{"formula": "AlZr2Ti", "sg": "P4/mmm", "xc": "N12-SX", "density of states within about 0.2 eV of the Fermi level [states/eV per atom]": 0.774, "mean Fermi velocity [10⁵ m/s]": 4.436}
{"formula": "LaAgAu2", "sg": "I4/mmm", "xc": "vdW-DF-C09", "density of states within about 0.2 eV of the Fermi level [states/eV per atom]": 0.417, "mean Fermi velocity [10⁵ m/s]": 6.713}
{"formula": "TiCuAl4", "sg": "P3m1", "xc": "MS-B86bl", "density of states within about 0.2 eV of the Fermi level [states/eV per atom]": 0.578}
{"formula": "TiVCr4", "sg": "F-43m", "xc": "MS-PBEl", "density of states within about 0.2 eV of the Fermi level [states/eV per atom]": 0.649}